Within G0W0@ωB97X-D3(BJ)//ωB97X-D3(BJ), gaseous Zn(SiMe3)2 (name: bis(trimethylsilyl)zinc) (remark: not checked against measurements) is found to have a negative of the energy of occupied level 2 relative to vacuum, counted from the highest, degenerate levels grouped of 10.2 eV, a negative of the energy of occupied level 3 relative to vacuum, counted from the highest, degenerate levels grouped of 10.6 eV, a negative of the energy of occupied level 4 relative to vacuum, counted from the highest, degenerate levels grouped of 13.5 eV, a negative of the energy of occupied level 5 relative to vacuum, counted from the highest, degenerate levels grouped of 14.2 eV, a negative of the energy of occupied level 6 relative to vacuum, counted from the highest, degenerate levels grouped of 15.1 eV and a negative of the energy of occupied level 7 relative to vacuum, counted from the highest, degenerate levels grouped of 15.2 eV. Within G0W0@ωB97X-D3(BJ)//ωB97X-D3(BJ), gaseous SnCl3(SMe) (name: trichloro(methanethiolato)tin) (remark: not checked against measurements) is found to have a negative of the energy of occupied level 2 relative to vacuum, counted from the highest, degenerate levels grouped of 11.4 eV, a negative of the energy of occupied level 3 relative to vacuum, counted from the highest, degenerate levels grouped of 12.1 eV, a negative of the energy of occupied level 4 relative to vacuum, counted from the highest, degenerate levels grouped of 12.4 eV, a negative of the energy of occupied level 5 relative to vacuum, counted from the highest, degenerate levels grouped of 12.8 eV, a negative of the energy of occupied level 6 relative to vacuum, counted from the highest, degenerate levels grouped of 13.5 eV and a negative of the energy of occupied level 7 relative to vacuum, counted from the highest, degenerate levels grouped of 13.8 eV. Within G0W0@ωB97X-D3(BJ)//ωB97X-D3(BJ), gaseous ZnCl(hfac) (name: chloro(hexafluoroacetylacetonato)zinc) (remark: not checked against measurements) is found to have a negative of the energy of occupied level 2 relative to vacuum, counted from the highest, degenerate levels grouped of 11.4 eV, a negative of the energy of occupied level 3 relative to vacuum, counted from the highest, degenerate levels grouped of 11.6 eV, a negative of the energy of occupied level 4 relative to vacuum, counted from the highest, degenerate levels grouped of 11.9 eV, a negative of the energy of occupied level 5 relative to vacuum, counted from the highest, degenerate levels grouped of 12.8 eV, a negative of the energy of occupied level 6 relative to vacuum, counted from the highest, degenerate levels grouped of 13.3 eV and a negative of the energy of occupied level 7 relative to vacuum, counted from the highest, degenerate levels grouped of 14.7 eV. Within G0W0@ωB97X-D3(BJ)//ωB97X-D3(BJ), gaseous ZnEt(NHtBu) (name: (tert-butylamido)(ethyl)zinc) (remark: not checked against measurements) is found to have a negative of the energy of occupied level 2 relative to vacuum, counted from the highest, degenerate levels grouped of 9.6 eV, a negative of the energy of occupied level 3 relative to vacuum, counted from the highest, degenerate levels grouped of 11.2 eV, a negative of the energy of occupied level 4 relative to vacuum, counted from the highest, degenerate levels grouped of 11.9 eV, a negative of the energy of occupied level 5 relative to vacuum, counted from the highest, degenerate levels grouped of 12.0 eV, a negative of the energy of occupied level 6 relative to vacuum, counted from the highest, degenerate levels grouped of 12.3 eV and a negative of the energy of occupied level 7 relative to vacuum, counted from the highest, degenerate levels grouped of 12.6 eV. Within G0W0@ωB97X-D3(BJ)//ωB97X-D3(BJ), gaseous AlH2(hmds) (name: (bis(trimethylsilyl)amido)dihydridoaluminium) (remark: not checked against measurements) is found to have a negative of the energy of occupied level 2 relative to vacuum, counted from the highest, degenerate levels grouped of 10.4 eV, a negative of the energy of occupied level 3 relative to vacuum, counted from the highest, degenerate levels grouped of 10.8 eV, a negative of the energy of occupied level 4 relative to vacuum, counted from the highest, degenerate levels grouped of 10.9 eV, a negative of the energy of occupied level 5 relative to vacuum, counted from the highest, degenerate levels grouped of 10.9 eV, a negative of the energy of occupied level 6 relative to vacuum, counted from the highest, degenerate levels grouped of 11.7 eV and a negative of the energy of occupied level 7 relative to vacuum, counted from the highest, degenerate levels grouped of 12.0 eV. Within G0W0@ωB97X-D3(BJ)//ωB97X-D3(BJ), gaseous Ga(Me-amd) (name: (N,N'-dimethylacetamidinato)gallium) (remark: not checked against measurements) is found to have a negative of the energy of occupied level 2 relative to vacuum, counted from the highest, degenerate levels grouped of 7.8 eV, a negative of the energy of occupied level 3 relative to vacuum, counted from the highest, degenerate levels grouped of 10.6 eV, a negative of the energy of occupied level 4 relative to vacuum, counted from the highest, degenerate levels grouped of 11.6 eV, a negative of the energy of occupied level 5 relative to vacuum, counted from the highest, degenerate levels grouped of 12.1 eV, a negative of the energy of occupied level 6 relative to vacuum, counted from the highest, degenerate levels grouped of 13.5 eV and a negative of the energy of occupied level 7 relative to vacuum, counted from the highest, degenerate levels grouped of 14.1 eV. Within G0W0@ωB97X-D3(BJ)//ωB97X-D3(BJ), gaseous InMe2(OH) (name: hydroxodimethylindium) (remark: not checked against measurements) is found to have a negative of the energy of occupied level 2 relative to vacuum, counted from the highest, degenerate levels grouped of 10.4 eV, a negative of the energy of occupied level 3 relative to vacuum, counted from the highest, degenerate levels grouped of 10.5 eV, a negative of the energy of occupied level 4 relative to vacuum, counted from the highest, degenerate levels grouped of 12.8 eV, a negative of the energy of occupied level 5 relative to vacuum, counted from the highest, degenerate levels grouped of 14.1 eV, a negative of the energy of occupied level 6 relative to vacuum, counted from the highest, degenerate levels grouped of 15.2 eV and a negative of the energy of occupied level 7 relative to vacuum, counted from the highest, degenerate levels grouped of 21.9 eV. gaseous PbOF2 (name: difluorooxolead) was studied in G0W0@ωB97X-D3(BJ)//ωB97X-D3(BJ) (remark: not checked against measurements), where its negative of the energy of occupied level 2 relative to vacuum, counted from the highest, degenerate levels grouped equals 13.7 eV, its negative of the energy of occupied level 3 relative to vacuum, counted from the highest, degenerate levels grouped equals 14.5 eV, its negative of the energy of occupied level 4 relative to vacuum, counted from the highest, degenerate levels grouped equals 14.8 eV, its negative of the energy of occupied level 5 relative to vacuum, counted from the highest, degenerate levels grouped equals 15.3 eV, its negative of the energy of occupied level 6 relative to vacuum, counted from the highest, degenerate levels grouped equals 18.6 eV and its negative of the energy of occupied level 7 relative to vacuum, counted from the highest, degenerate levels grouped equals 28.4 eV. Within G0W0@ωB97X-D3(BJ)//ωB97X-D3(BJ), gaseous TeHEt (name: ethylhydridotellurium) (remark: not checked against measurements) is found to have a negative of the energy of occupied level 2 relative to vacuum, counted from the highest, degenerate levels grouped of 10.5 eV, a negative of the energy of occupied level 3 relative to vacuum, counted from the highest, degenerate levels grouped of 12.1 eV, a negative of the energy of occupied level 4 relative to vacuum, counted from the highest, degenerate levels grouped of 13.2 eV, a negative of the energy of occupied level 5 relative to vacuum, counted from the highest, degenerate levels grouped of 13.6 eV, a negative of the energy of occupied level 6 relative to vacuum, counted from the highest, degenerate levels grouped of 14.9 eV and a negative of the energy of occupied level 7 relative to vacuum, counted from the highest, degenerate levels grouped of 15.9 eV. Within G0W0@ωB97X-D3(BJ)//ωB97X-D3(BJ), gaseous In(SiMe3)Cl2 (name: dichloro(trimethylsilyl)indium) (remark: not checked against measurements) is found to have a negative of the energy of occupied level 2 relative to vacuum, counted from the highest, degenerate levels grouped of 10.9 eV, a negative of the energy of occupied level 3 relative to vacuum, counted from the highest, degenerate levels grouped of 11.4 eV, a negative of the energy of occupied level 4 relative to vacuum, counted from the highest, degenerate levels grouped of 11.7 eV, a negative of the energy of occupied level 5 relative to vacuum, counted from the highest, degenerate levels grouped of 12.0 eV, a negative of the energy of occupied level 6 relative to vacuum, counted from the highest, degenerate levels grouped of 13.9 eV and a negative of the energy of occupied level 7 relative to vacuum, counted from the highest, degenerate levels grouped of 14.4 eV. Within G0W0@ωB97X-D3(BJ)//ωB97X-D3(BJ), gaseous BiI3 (name: bismuth triiodide) (remark: not checked against measurements) is found to have a negative of the energy of occupied level 2 relative to vacuum, counted from the highest, degenerate levels grouped of 10.2 eV, a negative of the energy of occupied level 3 relative to vacuum, counted from the highest, degenerate levels grouped of 11.3 eV, a negative of the energy of occupied level 4 relative to vacuum, counted from the highest, degenerate levels grouped of 11.9 eV, a negative of the energy of occupied level 5 relative to vacuum, counted from the highest, degenerate levels grouped of 18.2 eV, a negative of the energy of occupied level 6 relative to vacuum, counted from the highest, degenerate levels grouped of 21.0 eV and a negative of the energy of occupied level 7 relative to vacuum, counted from the highest, degenerate levels grouped of 22.5 eV. gaseous Te(CF3)Cl (name: chloro(trifluoromethyl)tellurium) was studied in G0W0@ωB97X-D3(BJ)//ωB97X-D3(BJ) (remark: not checked against measurements), where its negative of the energy of occupied level 2 relative to vacuum, counted from the highest, degenerate levels grouped equals 11.6 eV, its negative of the energy of occupied level 3 relative to vacuum, counted from the highest, degenerate levels grouped equals 12.7 eV, its negative of the energy of occupied level 4 relative to vacuum, counted from the highest, degenerate levels grouped equals 13.0 eV, its negative of the energy of occupied level 5 relative to vacuum, counted from the highest, degenerate levels grouped equals 13.7 eV, its negative of the energy of occupied level 6 relative to vacuum, counted from the highest, degenerate levels grouped equals 15.5 eV and its negative of the energy of occupied level 7 relative to vacuum, counted from the highest, degenerate levels grouped equals 16.1 eV. Within G0W0@ωB97X-D3(BJ)//ωB97X-D3(BJ), gaseous InH3(PH3) (name: trihydrido(phosphine)indium) (remark: not checked against measurements) is found to have a negative of the energy of occupied level 2 relative to vacuum, counted from the highest, degenerate levels grouped of 11.1 eV, a negative of the energy of occupied level 3 relative to vacuum, counted from the highest, degenerate levels grouped of 14.5 eV, a negative of the energy of occupied level 4 relative to vacuum, counted from the highest, degenerate levels grouped of 15.1 eV, a negative of the energy of occupied level 5 relative to vacuum, counted from the highest, degenerate levels grouped of 22.2 eV, a negative of the energy of occupied level 6 relative to vacuum, counted from the highest, degenerate levels grouped of 23.5 eV and a negative of the energy of occupied level 7 relative to vacuum, counted from the highest, degenerate levels grouped of 23.8 eV. Within G0W0@ωB97X-D3(BJ)//ωB97X-D3(BJ), gaseous Sb2 (name: diantimony) (remark: not checked against measurements) is found to have a negative of the energy of occupied level 2 relative to vacuum, counted from the highest, degenerate levels grouped of 9.1 eV, a negative of the energy of occupied level 3 relative to vacuum, counted from the highest, degenerate levels grouped of 14.1 eV and a negative of the energy of occupied level 4 relative to vacuum, counted from the highest, degenerate levels grouped of 18.1 eV. gaseous Zn(iPr)2 (name: diisopropylzinc) was studied in G0W0@ωB97X-D3(BJ)//ωB97X-D3(BJ) (remark: not checked against measurements), where its negative of the energy of occupied level 2 relative to vacuum, counted from the highest, degenerate levels grouped equals 10.2 eV, its negative of the energy of occupied level 3 relative to vacuum, counted from the highest, degenerate levels grouped equals 11.8 eV, its negative of the energy of occupied level 4 relative to vacuum, counted from the highest, degenerate levels grouped equals 13.4 eV, its negative of the energy of occupied level 5 relative to vacuum, counted from the highest, degenerate levels grouped equals 13.8 eV, its negative of the energy of occupied level 6 relative to vacuum, counted from the highest, degenerate levels grouped equals 13.8 eV and its negative of the energy of occupied level 7 relative to vacuum, counted from the highest, degenerate levels grouped equals 14.7 eV. gaseous AlMe2(iPr-amd) (name: (N,N'-diisopropylacetamidinato)dimethylaluminium) was studied in G0W0@ωB97X-D3(BJ)//ωB97X-D3(BJ) (remark: not checked against measurements), where its negative of the energy of occupied level 2 relative to vacuum, counted from the highest, degenerate levels grouped equals 9.1 eV, its negative of the energy of occupied level 3 relative to vacuum, counted from the highest, degenerate levels grouped equals 9.8 eV, its negative of the energy of occupied level 4 relative to vacuum, counted from the highest, degenerate levels grouped equals 11.1 eV, its negative of the energy of occupied level 5 relative to vacuum, counted from the highest, degenerate levels grouped equals 11.6 eV, its negative of the energy of occupied level 6 relative to vacuum, counted from the highest, degenerate levels grouped equals 12.2 eV and its negative of the energy of occupied level 7 relative to vacuum, counted from the highest, degenerate levels grouped equals 12.4 eV. Within G0W0@ωB97X-D3(BJ)//ωB97X-D3(BJ), gaseous ZnEt(iPr) (name: ethyl(isopropyl)zinc) (remark: not checked against measurements) is found to have a negative of the energy of occupied level 2 relative to vacuum, counted from the highest, degenerate levels grouped of 10.4 eV, a negative of the energy of occupied level 3 relative to vacuum, counted from the highest, degenerate levels grouped of 11.8 eV, a negative of the energy of occupied level 4 relative to vacuum, counted from the highest, degenerate levels grouped of 12.2 eV, a negative of the energy of occupied level 5 relative to vacuum, counted from the highest, degenerate levels grouped of 12.6 eV, a negative of the energy of occupied level 6 relative to vacuum, counted from the highest, degenerate levels grouped of 13.4 eV and a negative of the energy of occupied level 7 relative to vacuum, counted from the highest, degenerate levels grouped of 13.8 eV. gaseous GaOI (name: iodooxogallium) was studied in G0W0@ωB97X-D3(BJ)//ωB97X-D3(BJ) (remark: not checked against measurements), where its negative of the energy of occupied level 2 relative to vacuum, counted from the highest, degenerate levels grouped equals 11.5 eV, its negative of the energy of occupied level 3 relative to vacuum, counted from the highest, degenerate levels grouped equals 11.5 eV, its negative of the energy of occupied level 4 relative to vacuum, counted from the highest, degenerate levels grouped equals 14.4 eV, its negative of the energy of occupied level 5 relative to vacuum, counted from the highest, degenerate levels grouped equals 22.5 eV, its negative of the energy of occupied level 6 relative to vacuum, counted from the highest, degenerate levels grouped equals 25.5 eV and its negative of the energy of occupied level 7 relative to vacuum, counted from the highest, degenerate levels grouped equals 27.8 eV. Within G0W0@ωB97X-D3(BJ)//ωB97X-D3(BJ), gaseous Ga(OiPr) (name: isopropoxogallium) (remark: not checked against measurements) is found to have a negative of the energy of occupied level 2 relative to vacuum, counted from the highest, degenerate levels grouped of 9.9 eV, a negative of the energy of occupied level 3 relative to vacuum, counted from the highest, degenerate levels grouped of 10.7 eV, a negative of the energy of occupied level 4 relative to vacuum, counted from the highest, degenerate levels grouped of 12.8 eV, a negative of the energy of occupied level 5 relative to vacuum, counted from the highest, degenerate levels grouped of 13.9 eV, a negative of the energy of occupied level 6 relative to vacuum, counted from the highest, degenerate levels grouped of 14.0 eV and a negative of the energy of occupied level 7 relative to vacuum, counted from the highest, degenerate levels grouped of 14.7 eV. Within G0W0@ωB97X-D3(BJ)//ωB97X-D3(BJ), gaseous Te(NCO)2 (name: bis(isocyanato)tellurium) (remark: not checked against measurements) is found to have a negative of the energy of occupied level 2 relative to vacuum, counted from the highest, degenerate levels grouped of 11.4 eV, a negative of the energy of occupied level 3 relative to vacuum, counted from the highest, degenerate levels grouped of 12.5 eV, a negative of the energy of occupied level 4 relative to vacuum, counted from the highest, degenerate levels grouped of 14.6 eV, a negative of the energy of occupied level 5 relative to vacuum, counted from the highest, degenerate levels grouped of 16.3 eV, a negative of the energy of occupied level 6 relative to vacuum, counted from the highest, degenerate levels grouped of 17.2 eV and a negative of the energy of occupied level 7 relative to vacuum, counted from the highest, degenerate levels grouped of 17.9 eV. Within G0W0@ωB97X-D3(BJ)//ωB97X-D3(BJ), gaseous TePhCl (name: chloro(phenyl)tellurium) (remark: not checked against measurements) is found to have a negative of the energy of occupied level 2 relative to vacuum, counted from the highest, degenerate levels grouped of 9.6 eV, a negative of the energy of occupied level 3 relative to vacuum, counted from the highest, degenerate levels grouped of 10.5 eV, a negative of the energy of occupied level 4 relative to vacuum, counted from the highest, degenerate levels grouped of 11.8 eV, a negative of the energy of occupied level 5 relative to vacuum, counted from the highest, degenerate levels grouped of 12.0 eV, a negative of the energy of occupied level 6 relative to vacuum, counted from the highest, degenerate levels grouped of 12.6 eV and a negative of the energy of occupied level 7 relative to vacuum, counted from the highest, degenerate levels grouped of 12.7 eV. Within G0W0@ωB97X-D3(BJ)//ωB97X-D3(BJ), gaseous SnEt2Cl2 (name: dichlorodiethyltin) (remark: not checked against measurements) is found to have a negative of the energy of occupied level 2 relative to vacuum, counted from the highest, degenerate levels grouped of 11.1 eV, a negative of the energy of occupied level 3 relative to vacuum, counted from the highest, degenerate levels grouped of 11.4 eV, a negative of the energy of occupied level 4 relative to vacuum, counted from the highest, degenerate levels grouped of 11.9 eV, a negative of the energy of occupied level 5 relative to vacuum, counted from the highest, degenerate levels grouped of 12.2 eV, a negative of the energy of occupied level 6 relative to vacuum, counted from the highest, degenerate levels grouped of 12.6 eV and a negative of the energy of occupied level 7 relative to vacuum, counted from the highest, degenerate levels grouped of 13.1 eV. Within G0W0@ωB97X-D3(BJ)//ωB97X-D3(BJ), gaseous InOI (name: iodooxoindium) (remark: not checked against measurements) is found to have a negative of the energy of occupied level 2 relative to vacuum, counted from the highest, degenerate levels grouped of 10.8 eV, a negative of the energy of occupied level 3 relative to vacuum, counted from the highest, degenerate levels grouped of 11.1 eV, a negative of the energy of occupied level 4 relative to vacuum, counted from the highest, degenerate levels grouped of 13.6 eV, a negative of the energy of occupied level 5 relative to vacuum, counted from the highest, degenerate levels grouped of 21.9 eV, a negative of the energy of occupied level 6 relative to vacuum, counted from the highest, degenerate levels grouped of 23.8 eV and a negative of the energy of occupied level 7 relative to vacuum, counted from the highest, degenerate levels grouped of 25.8 eV.